LAK ΔSCF on r²SCAN geometries run on amorphous InGaZnO4 of low density (5.53 g/cm³), Ga atom (neighbours O at 1.82, 1.84, 1.84 and 1.88 Å; nearest metal In at 2.93 Å), defect-free, quenched sample 1 (remark: not checked against measurements; a learned potential made the glass) finished: core-level Ga 2p binding-energy shift (relative to its element's mean in the defect-free film) = 0.00 eV